{"formula": "SnO2(110) (rutile, clean surface)", "case": "C atom (in C5HF6O2; bonded to O and 2 C; one of 2 alike) of reacted hexafluoroacetylacetone (enol) (split into C5HF6O2 (on Sn) and H (on O)), adsorbed at a surface density of 0.78 × 10¹⁴ per cm²", "xc": "r2SCAN ΔSCF on r2SCAN+rVV10 geometries", "remark": "its lab check passed, but had no case like this; other products may be lower; less sure, as electrons probably drifted into a level that the hole pulls down", "C 1s BE (vs. E_vac of the adsorbate-free surface, one-point calibration to experiment) [eV]": 293.38}
{"formula": "EtOH adsorbed on bare anatase TiO2(001)", "case": "coverage 0.78 per nm², reacted: split into C2H5O (on Ti) and H (on O), 1 O-H bond opened", "xc": "rev-vdW-DF2//r2SCAN+rVV10", "remark": "the real surface's reconstruction is left out; the surface is metastable, as it has a lower form; other products may be lower", "reactive adsorption energy relative to the gas-phase molecule (negative = exothermic) [eV]": -2.17}
{"formula": "diffusion of the interstitial H along the coincidence interface of Si-terminated CoSi2(111) with Ti(0001)", "case": "7:12 lattice match, 10.9° rotation, strains of -2.2% and -2.2% in Ti", "xc": "DFT-PBEsol", "remark": "the same calculation in r2SCAN missed its lab check; an idealized interface; the defect probably lies lower away from the interface; not relaxed in its magnetic state; the interface was relaxed in a higher electronic state", "activation energy for migration along [-101] [eV]": 0.85, "activation energy for migration along [1-21] [eV]": 0.85, "minimum migration barrier over directions, relative to the bulk value [eV]": 0.54, "migration barrier in the easiest direction minus the bulk's, plus the segregation energy [eV]": -0.84}
{"formula": "NH2 adsorbed on the Ir(111) surface precovered with 2.9 × 10^14 PF3/cm²", "case": "1.03 nm² surface supercell", "xc": "rev-vdW-DF2", "shortest adsorbate-to-substrate N–Ir bond distance [angstrom]": 2.09, "N–H bond length in the adsorbate [angstrom]": 1.02}
{"formula": "CH3-terminated Si(111) (one CH3 per surface Si atom)", "case": "F atom (bonded to Si of the surface) of reacted XeF2 (split into Xe (with no bond to the surface), CH3F (with CH3 from the slab, with no bond to the surface) and F (on Si)), adsorbed at a surface density of 0.87 × 10¹⁴ per cm²", "xc": "HSE06 ΔSCF on r2SCAN+rVV10 geometries", "remark": "not checked against measurements; other products may be lower", "EB(F 1s) − EB(F 1s, F bonded to Xe in XeF2 gas) [eV]": -1.83}
{"formula": "cubic Ga7AlAs8 (gallium aluminum arsenide)", "sg": "F-43m", "case": "Ta_Al defect, ordered phase of the alloy, optimal growth conditions for incorporation, chemical potentials of -0.51 eV (Ta) and -0.49 eV (Al) relative to their elemental references", "xc": "r2SCAN with HSE06 band edges", "remark": "the defect may not keep this charge in a larger cell; not checked against measurements", "charge-state -1 formation energy (EF at the VB maximum) [eV]": 4.53}
{"formula": "reaction of RhHCl2 with H2 to form RhH2Cl and HCl in the gas phase", "xc": "ωB97M-V//ωB97X-D3(BJ)", "remark": "this method missed its lab check on transition metals' reaction enthalpies", "ΔH of reaction at 298 K [kJ/mol]": 10.2, "reaction Gibbs energy ΔrG at 100 °C and 1 bar [kJ/mol]": 6.2, "reaction Gibbs energy ΔrG at 200 °C and 1 bar [kJ/mol]": 4.9, "reaction Gibbs energy ΔrG at 300 °C and 1 bar [kJ/mol]": 3.8, "reaction Gibbs energy ΔrG at 400 °C and 1 bar [kJ/mol]": 2.8}
{"formula": "bare monoclinic HfO2(-111)", "case": "band of the symmetric N-C stretch of CH3 bonded to N (the lower in wavenumber of 2 such; one mode per cell) at the reacting site after the step SiMe2(NMe2)2 → SiMe2(NMe2)* + NMe2*, 1.3 nm² cell", "xc": "r2SCAN+rVV10", "remark": "the product may have lower forms", "⟨d⟩ of the stretching bonds [angstrom]": 1.478, "longitudinal Cartesian force constant between the bonded atoms [eV/Å²]": 17.5, "contribution of the assigned motion to the band [%]": 59}
{"formula": "NH2/H-terminated GaN(10-10) (one NH2 on each surface Ga, one H on each surface N)", "case": "band of the N-H stretch of hydrogen-bonded NH bonded to Ga and Hf (one mode per cell) at the reacting site after the step N-H* + HfCl4 → N-HfCl3* + HCl, 1.0 nm² supercell", "xc": "r2SCAN+rVV10", "remark": "the product may have lower forms", "⟨d⟩ of the stretching bonds [angstrom]": 1.030, "longitudinal Cartesian force constant between the bonded atoms [eV/Å²]": 35.8, "H-bond contact distance between H and N [angstrom]": 2.05}
{"formula": "reconstructed amorphous Si3N4 with NH2 and NH, plus 3.4 HCl per nm²", "case": "recoil ejection of NH3 from the surface, single 4.206 eV recoil event, entire NH3 fragment knocked perpendicularly away from the surface, initially held by 1 N–Si bond with its N atom 2.00 Å lower than the highest atom, lateral cell area 1.16 nm², 0 K", "xc": "r2SCAN molecular dynamics", "remark": "may be off, as the trajectory didn't conserve energy well; a learned potential made the glass", "NH3 restoring force (t = 8.12 fs) [eV/Å]": 3.05, "NH3 restoring force (t = 18.6 fs) [eV/Å]": 2.00, "NH3 restoring force (t = 32.1 fs) [eV/Å]": 1.23, "NH3 restoring force (t = 50.1 fs) [eV/Å]": 0.41, "NH3 restoring force (t = 74.02 fs) [eV/Å]": 0.05, "NH3 restoring force (t = 98.02 fs) [eV/Å]": 0.19}
{"formula": "Ge(111) surface with each outermost Ge atom capped by one H atom", "case": "Mo atom (in ClMoO2; bonded to 2 O and Cl, and to Ge of the surface) of the adsorbed product of the step Ge-H* + MoO2Cl2 → Ge-MoO2Cl* + HCl, adsorbed at a surface density of 0.80 × 10¹⁴ per cm²", "xc": "r2SCAN ΔSCF on r2SCAN+rVV10 geometries", "remark": "not checked against measurements; the product may have lower forms; less sure for a transition metal in a compound", "initial-state ΔBE of Mo 3d5/2 (reference: Mo bonded to 2 O and 2 Cl in MoO2Cl2 vapor) [eV]": -1.33}
{"formula": "interstitial H near the interface of SiO2 on the polar faces of GaN", "case": "1.6 Å into the amorphous SiO2 from interface 1, the Ga face, (0001), of GaN against SiO2, bonded to 1 O at charge +1, bonded to 1 Ga at charge -1", "xc": "DFT-HSE06", "remark": "one site in one model; the H stays a proton, with its electrons on the stack's own atoms; this method missed its lab check", "effective correlation energy U_eff at charge state 0 [eV]": -1.13}
{"formula": "ZnSe (F-43m) with Li on 1.56% of the Zn sites (3.4×10²⁰ cm⁻³)", "case": "periodic array of neutral dopants, at the undoped r2SCAN lattice, no spin-orbit coupling", "xc": "TASK on r2SCAN geometries", "remark": "not checked against measurements", "E_VBM − EF of the pure host at equal hole concentration with a homogeneous compensating background charge [eV]": 0.092}
{"formula": "HfZrO4 (hafnium zirconium oxide)", "sg": "Pc", "case": "La_Zr defect, μ_tot(q = +1) = 2 μB, μ_tot(q = 0) = 1 μB", "xc": "DFT-r2SCAN", "remark": "the same atoms are lower as another defect; one charge would lose its carrier to a band", "configuration-coordinate difference ΔQ between the q = +1 and q = 0 equilibrium geometries [amu^½ Å]": 2.56, "largest shift in atomic position between the relaxed +1 and 0 charge states [angstrom]": 0.19}
{"formula": "tetragonal MgZnSe2 (magnesium zinc selenide)", "sg": "P-4m2", "case": "Pd_i defect, chemically ordered alloy", "xc": "r2SCAN+rVV10 with HSE06 band edges", "remark": "a lower state may be missing", "ZPL position for electron capture by a center of charge +1 [eV]": 2.13, "lattice reorganization energy λ (e⁻ capture, initial q = +1) [eV]": 0.81, "300 K emission peak width (FWHM) for capture of a CBM electron by the +1 charge state [eV]": 0.49}
{"formula": "cubic GaAl3P4 (gallium aluminum phosphide)", "sg": "P-43m", "case": "Mn_i defect, chemically ordered alloy", "xc": "DFT-r2SCAN", "Bader charge of the Mn atom in charge state +2 [e]": 0.94, "Bader charge of the Mn atom in charge state +1 [e]": 0.73, "Bader charge of the Mn atom in charge state 0 [e]": 0.56}